{"compound": "AuAl₂", "space_group": "No. 225", "system": "P trapped at a vacancy of Al, P coordinated by 4 Au and 6 Al", "method": "r2SCAN", "remark": "not checked against measurements; the lowest interstitial has a host atom off its site, which may take a high barrier to reach; in the undisturbed crystal it would dissolve less, bind to vacancies more strongly and perhaps move faster", "binding energy of interstitial P to the vacancy (positive if they attract, without zero-point energy) [eV]": 2.34, "binding energy of interstitial P to the vacancy (positive if they attract, with zero-point energy) [eV]": 2.33}
{"compound": "ZrSi₂", "space_group": "No. 63", "system": "P trapped at a vacancy of Si, most stable of the nonequivalent Si vacancy sites, P with 2 Si and 6 Zr neighbors", "method": "r2SCAN+rVV10 on rescaled r2SCAN geometries", "remark": "not checked against measurements", "binding energy of interstitial P to the vacancy (positive if they attract, without zero-point energy) [eV]": 4.01, "binding energy of interstitial P to the vacancy (positive if they attract, with zero-point energy from r2SCAN) [eV]": 4.01}
{"compound": "Mo₃Al", "space_group": "No. 223", "system": "P trapped at a vacancy of Al, P in 12-fold Mo coordination", "method": "PBEsol on rescaled r2SCAN geometries", "remark": "not checked against measurements", "binding energy of interstitial P to the vacancy (positive if they attract, without zero-point energy) [eV]": 8.06, "binding energy of interstitial P to the vacancy (positive if they attract, with zero-point energy from r2SCAN) [eV]": 8.09}